Calculated properties

crystal; space group; case; method; remark; result; measured
wurtzite boron monophosphide; -; +1% biaxial strain in the (0001) plane, other dimensions held; PET-OMat-S (machine-learned potential); -; "E_strained − E_unstrained 3.206 meV atom⁻¹; average in-plane normal stress (+ tensile, − compressive) 4.297 GPa"; -
orthorhombic CaCuO2; Cmcm, orthorhombic; -; DFT (PBEsol); -; "mass density 4.573 g/cc; average nearest-neighbor distance ⟨dNN⟩ 1.985 Å; lattice parameter along the a axis 3.290 Å; cell length b 15.63 Å; c 3.831 Å; mean bond length between the Ca site and its 7 nearest neighbours 2.459 Å"; -
Cd2Zn2S3Se; P3m1; -; PET-OMAD-S (machine-learned potential); -; "isotropic shear modulus μ (Hill approximation) 22.42 GPa; Young's modulus (Voigt–Reuss–Hill average) 60.21 GPa; single-crystal elastic constant C11 92.66 GPa; single-crystal elastic constant C12 50.00 GPa; single-crystal elastic constant C13 43.38 GPa; single-crystal elastic constant C33 115.8 GPa"; -
monoclinic TiIrNi2Si4; Pm, monoclinic; -; SevenNet-l3i5 (machine-learned potential); -; lowest zone-center optical phonon frequency (negative if imaginary) 96.05 1/cm; -
B2 TiRu; Pm-3m, cubic; -1.2% uniaxial strain along [110]; DFT (PBE); -; calculated band-gap energy 0.0 eV; unstrained TiRu (B2, Pm-3m): band gap = 0 eV (a metal, no gap)
trigonal PbSiGe2; P3m1, trigonal; +1.5% biaxial strain in the (0001) plane; DFT-LDA; doubtful: it includes the strain energy of another functional's geometry; E_strained − E_unstrained 15.75 meV atom⁻¹; -
CaPb3; Pm-3m; on the lattice of LaPb3; DFT (PBEsol); doubtful; "density of electronic states g(E) within roughly 0.2 eV on either side of the Fermi level 0.369 states/eV per atom; Fermi-surface average of vF 5.289 10⁵ m/s"; -
orthorhombic BaSrRu2O6; Amm2, orthorhombic; -2.4% biaxial strain in the (001) plane; revTPSS; -; density of electronic states g(E) within roughly 0.2 eV on either side of the Fermi level 0.612 states/eV per atom; -
Ru2NiSi6; Immm; -; DFT-LDA; -; formation energy from the elements -0.4 eV atom⁻¹; -
monoclinic Th2P2SeS; P21/m, monoclinic; at 3 GPa; LDA (VWN); -; calculated band-gap energy 0.0 eV; -
SnSSe; -; sheet; HSEsol; doubtful; electron affinity 5.3 eV; -
monoclinic Au3NiSn4; P2/m, monoclinic; -; PET-OMat-S (machine-learned potential); -; lowest zone-center optical phonon frequency (negative if imaginary) 18.15 1/cm; -
BiAlO3; R3m; -; AM05; doubtful: it includes the strain energy of another functional's geometry; formation energy from the elements -2.1 eV atom⁻¹; -
tetragonal GeSiO4; P-421m, tetragonal; -; DFT (PBEsol); -; calculated lowest direct bandgap 2.829 eV; -
monoclinic Sn4S4SeTe3; Pm, monoclinic; -; r2SCAN+D3(BJ); -; density of electronic states g(E) within roughly 0.4 eV on either side of the Fermi level 0.239 states/eV per atom; -
Ga4N3Cl3; -; 2D sheet, +2% uniaxial strain along a shortest lattice vector, other dimensions held; DFT-LDA; -; "harmonic mean of the directional hole effective masses 2.128 m_0; E_strained − E_unstrained 4.672 meV atom⁻¹; uniaxial stress (tension positive) 2.950 N/m"; -